1. Zn2Ba (space group Imma): DFT (PBEsol) mean density of states in a window of roughly ±0.4 eV centred on EF 0.672 states/eV per atom, shear modulus (VRH average) 9.85 GPa, Young's modulus (Voigt–Reuss–Hill average) 26.92 GPa, Poisson's ratio νH in the Hill approximation 0.367, polycrystalline longitudinal sound velocity 2.774 km s⁻¹, S-wave velocity of the polycrystalline material 1.272 km s⁻¹
2. NbTa2TiS8 (space group P2/m): r2SCAN-L mean density of states in a window of roughly ±0.4 eV centred on EF 0.498 states/eV per atom
3. MgSn2HgSe4 (space group Imma), Imma order with 62% unlike pairs: r2SCAN meta-GGA mean density of states in a window of roughly ±0.4 eV centred on EF 0.231 states/eV per atom, relative energy E_rel (reference: P2/m ordering) 12.91 meV atom⁻¹
4. Ga3Co4V (space group Cmmm), ordered, space group Cmmm, 42% unlike pairs: r2SCAN+rVV10 mean density of states in a window of roughly ±0.4 eV centred on EF 0.440 states/eV per atom, spin polarisation near the Fermi level 32.20 %, highest spin magnetic moment among all atomic sites 0.842 μ_B
5. C18H12AgS12 (space group P-1): SOGGA mean density of states in a window of roughly ±0.4 eV centred on EF 0.135 states/eV per atom
6. InAlRh2O8 (space group P-1): DFT (PBEsol) mean density of states in a window of roughly ±0.4 eV centred on EF 0.593 states/eV per atom
7. NiPt2Ti (space group I4/mmm): BEEF-vdW mean density of states in a window of roughly ±0.4 eV centred on EF 0.868 states/eV per atom
8. PtSe2O6F2 (space group P-3): LDA (VWN) mean density of states in a window of roughly ±0.4 eV centred on EF 0.397 states/eV per atom
9. Ti2Se3Te (space group P-6m2): r2SCAN meta-GGA mean density of states in a window of roughly ±0.4 eV centred on EF 0.569 states/eV per atom
10. Sn4Ni8CaSr (space group I422): DFT (PBEsol) mean density of states in a window of roughly ±0.4 eV centred on EF 0.715 states/eV per atom
11. Ti2Hf3Se9Te (space group P3m1), -4.5% strain applied along the [11-20] axis: OFR2 (remark: doubtful: the average over energy may be far from the value at the Fermi level itself, and can even change the other way) mean density of states in a window of roughly ±0.4 eV centred on EF 0.235 states/eV per atom
12. HT-PtTiGe (space group Pnma): mTASK (remark: doubtful: the average over energy may be far from the value at the Fermi level itself, and can even change the other way) mean density of states in a window of roughly ±0.4 eV centred on EF 0.307 states/eV per atom